Calculated properties

Formula, Space group, Case, Method, Remark, Result
C₉H₁₀P₂, #4, -, rVV10, -, VRH shear modulus G 2.64 GPa; Young's modulus (Voigt–Reuss–Hill average) 7.32 GPa; Poisson's ratio (Voigt–Reuss–Hill average) 0.386
V₆C₃B, #146, -, PET-OMAD-S (machine-learned potential), -, VRH shear modulus G 131.4 GPa; Young's modulus (Voigt–Reuss–Hill average) 334.2 GPa; elastic stiffness coefficient c11 398.6 GPa; elastic stiffness coefficient c12 159.4 GPa; elastic stiffness coefficient c13 170.7 GPa; elastic stiffness coefficient c33 399.8 GPa
Hf₂OsSi₂, #12, -, PET-OMat-S (machine-learned potential), -, VRH shear modulus G 95.51 GPa; Young's modulus (Voigt–Reuss–Hill average) 243.5 GPa; Poisson's ratio (Voigt–Reuss–Hill average) 0.275; longitudinal wave velocity of the polycrystalline aggregate 5.065 km/s; transverse wave speed c_T in a polycrystalline solid 2.823 km/s; Debye temperature from elastic wave velocities 366.0 K
KBaBi, P-62m, -, PET-OMat-S (machine-learned potential), -, VRH shear modulus G 10.88 GPa; Young's modulus (Voigt–Reuss–Hill average) 27.32 GPa; elastic stiffness coefficient c11 31.24 GPa; elastic stiffness coefficient c12 12.72 GPa; elastic stiffness coefficient c13 11.14 GPa; elastic stiffness coefficient c33 35.53 GPa
Zn2PtO4, Cmmm, -, PBEsol, -, VRH shear modulus G 50.08 GPa; Young's modulus (Voigt–Reuss–Hill average) 132.6 GPa; Poisson's ratio (Voigt–Reuss–Hill average) 0.324; longitudinal wave velocity of the polycrystalline aggregate 4.872 km/s; transverse wave speed c_T in a polycrystalline solid 2.487 km/s
Pt₂NiAgAl₆, #156, -, MACE-MPA-0 (machine-learned potential), -, VRH shear modulus G 60.59 GPa; Young's modulus (Voigt–Reuss–Hill average) 157.4 GPa; elastic stiffness coefficient c11 201.8 GPa; elastic stiffness coefficient c12 88.51 GPa; elastic stiffness coefficient c13 87.48 GPa; elastic stiffness coefficient c33 248.7 GPa
TaMo₂CN₂, #156, -, PET-OMat-S (machine-learned potential), -, VRH shear modulus G 188.3 GPa; Young's modulus (Voigt–Reuss–Hill average) 476.2 GPa; elastic stiffness coefficient c11 582.5 GPa; elastic stiffness coefficient c12 199.6 GPa; elastic stiffness coefficient c13 194.5 GPa; elastic stiffness coefficient c33 702.5 GPa
NbWCo₉Cu, #160, -, SevenNet-0 (machine-learned potential), -, VRH shear modulus G 53.64 GPa; Young's modulus (Voigt–Reuss–Hill average) 147.9 GPa; elastic stiffness coefficient c11 295.0 GPa; elastic stiffness coefficient c12 192.8 GPa; elastic stiffness coefficient c13 143.8 GPa; elastic stiffness coefficient c33 282.4 GPa
Cs2HfF4Cl2, C2/m, -, PET-MAD-S 1.6 (machine-learned potential), -, VRH shear modulus G 5.05 GPa; Young's modulus (Voigt–Reuss–Hill average) 13.65 GPa; Poisson's ratio (Voigt–Reuss–Hill average) 0.350; longitudinal wave velocity of the polycrystalline aggregate 2.230 km/s; transverse wave speed c_T in a polycrystalline solid 1.071 km/s; Debye temperature from elastic wave velocities 123.0 K
SrCd2Pt, Cmcm, -, PET-OMat-S (machine-learned potential), -, VRH shear modulus G 21.21 GPa; Young's modulus (Voigt–Reuss–Hill average) 55.47 GPa; Poisson's ratio (Voigt–Reuss–Hill average) 0.308; longitudinal wave velocity of the polycrystalline aggregate 2.996 km/s; transverse wave speed c_T in a polycrystalline solid 1.579 km/s; Debye temperature from elastic wave velocities 180.3 K
MnCu4S5, I-4, -, MACE-MPA-0 (machine-learned potential), -, VRH shear modulus G 20.53 GPa; Young's modulus (Voigt–Reuss–Hill average) 56.17 GPa; elastic stiffness coefficient c11 92.11 GPa; elastic stiffness coefficient c12 56.58 GPa; elastic stiffness coefficient c13 63.83 GPa; elastic stiffness coefficient c33 84.25 GPa
B₂Al₂NP₃, #156, -, SevenNet-0 (machine-learned potential), -, VRH shear modulus G 38.02 GPa; Young's modulus (Voigt–Reuss–Hill average) 101.7 GPa; elastic stiffness coefficient c11 136.8 GPa; elastic stiffness coefficient c12 62.28 GPa; elastic stiffness coefficient c13 89.00 GPa; elastic stiffness coefficient c33 231.7 GPa
SiP2O6F2, P-3, -, SevenNet-0+D3(BJ) (machine-learned potential), -, VRH shear modulus G 29.52 GPa; Young's modulus (Voigt–Reuss–Hill average) 63.33 GPa; elastic stiffness coefficient c11 132.0 GPa; elastic stiffness coefficient c12 -4.14 GPa; elastic stiffness coefficient c13 9.21 GPa; elastic stiffness coefficient c33 15.88 GPa
AgCoNi2, Imm2, -, PET-OMat-S (machine-learned potential), -, VRH shear modulus G 56.86 GPa; Young's modulus (Voigt–Reuss–Hill average) 152.5 GPa; Poisson's ratio (Voigt–Reuss–Hill average) 0.341; longitudinal wave velocity of the polycrystalline aggregate 5.012 km/s; transverse wave speed c_T in a polycrystalline solid 2.462 km/s; Debye temperature from elastic wave velocities 353.9 K
Hf2Cu2PbSiAs2, P-4m2, on the lattice of Hf2Cu2GeSiAs2, PET-OMat-S (machine-learned potential), -, VRH shear modulus G 66.53 GPa; Young's modulus (Voigt–Reuss–Hill average) 175.5 GPa; elastic stiffness coefficient c11 266.7 GPa; elastic stiffness coefficient c12 151.7 GPa; elastic stiffness coefficient c13 108.1 GPa; elastic stiffness coefficient c33 211.0 GPa
CdCuTiSe₄, #82, -, MACE-MPA-0 (machine-learned potential), doubtful: it relaxed to a cell whose proportions differ from the given one's by over 8%, VRH shear modulus G 8.21 GPa; Young's modulus (Voigt–Reuss–Hill average) 21.19 GPa; elastic stiffness coefficient c11 35.57 GPa; elastic stiffness coefficient c12 15.07 GPa; elastic stiffness coefficient c13 12.87 GPa; elastic stiffness coefficient c33 15.41 GPa
Mn₁₃CoIr₂, #123, -, MACE-MPA-0 (machine-learned potential), -, VRH shear modulus G 95.34 GPa; Young's modulus (Voigt–Reuss–Hill average) 231.1 GPa; elastic stiffness coefficient c11 297.1 GPa; elastic stiffness coefficient c12 16.56 GPa; elastic stiffness coefficient c13 94.54 GPa; elastic stiffness coefficient c33 199.9 GPa
Ti₇Cr₆, #166, -, SevenNet-l3i5 (machine-learned potential), -, VRH shear modulus G 32.99 GPa; Young's modulus (Voigt–Reuss–Hill average) 92.77 GPa; elastic stiffness coefficient c11 241.0 GPa; elastic stiffness coefficient c12 168.0 GPa; elastic stiffness coefficient c13 124.2 GPa; elastic stiffness coefficient c33 194.6 GPa
Co₂Cu₂Ni, #2, P-1 order with 61% unlike pairs, EAM (force field), -, VRH shear modulus G 67.31 GPa; Young's modulus (Voigt–Reuss–Hill average) 176.4 GPa; highest phonon frequency at q = 0 for the cell used in the calculation 306.6 1/cm; energy difference ΔE with respect to the C2/m ordered configuration -1.503 meV atom⁻¹; Poisson's ratio (Voigt–Reuss–Hill average) 0.310; longitudinal wave velocity of the polycrystalline aggregate 5.242 km/s
WRu₄NiAl₂, #166, -, SevenNet-l3i5 (machine-learned potential), -, VRH shear modulus G 64.60 GPa; Young's modulus (Voigt–Reuss–Hill average) 177.2 GPa; elastic stiffness coefficient c11 344.7 GPa; elastic stiffness coefficient c12 183.6 GPa; elastic stiffness coefficient c13 164.2 GPa; elastic stiffness coefficient c33 354.0 GPa
FeCo₂Ni₉, #123, at 4 GPa, EAM (force field), -, VRH shear modulus G 80.93 GPa; Young's modulus (Voigt–Reuss–Hill average) 212.8 GPa; elastic stiffness coefficient c11 245.9 GPa; elastic stiffness coefficient c12 163.6 GPa; elastic stiffness coefficient c13 164.7 GPa; elastic stiffness coefficient c33 244.5 GPa
Hg₄CdSe₂Te₃, #160, -, MACE-MPA-0 (machine-learned potential), -, VRH shear modulus G 13.85 GPa; Young's modulus (Voigt–Reuss–Hill average) 36.97 GPa; elastic stiffness coefficient c11 60.77 GPa; elastic stiffness coefficient c12 28.29 GPa; elastic stiffness coefficient c13 22.90 GPa; elastic stiffness coefficient c33 64.52 GPa
UAs, P63/mmc, started as wurtzite, r2SCAN, doubtful, VRH shear modulus G 15.98 GPa; Young's modulus (Voigt–Reuss–Hill average) 43.94 GPa; Poisson's ratio (Voigt–Reuss–Hill average) 0.375
Pt4GeTe5, R-3m, -, PET-OMat-S (machine-learned potential), -, VRH shear modulus G 32.05 GPa; Young's modulus (Voigt–Reuss–Hill average) 85.96 GPa; elastic stiffness coefficient c11 134.9 GPa; elastic stiffness coefficient c12 59.86 GPa; elastic stiffness coefficient c13 78.37 GPa; elastic stiffness coefficient c33 109.5 GPa